First-principles data

Calculations on Zr substituting for Ni at the Σ5 (310)[001] symmetric tilt grain boundary in CsCl-type NiAl (GB coverage of one Zr atom per 0.52 nm², uniaxial strain along the GB normal at 0 K with no lateral strain, 112-site bicrystal supercell, shortest dimension 5.7 Å, 13 Å between GBs, zero strain at the solute-free bicrystal length, positive in tension) with DFT (PBEsol) yield a normal stress under 15.75% tensile strain of 18.6 GPa, a normal stress under 16.5% tensile strain of 14.3 GPa, a normal stress under 21% tensile strain of 13.4 GPa and a normal stress under 24% tensile strain of 14.1 GPa.